[HSEsol] Ge38Sb7AsI8 [R3]: formation energy = -0.10 eV per atom
[r2SCAN] DyO6SbSn [P312]: formation energy = -2.36 eV per atom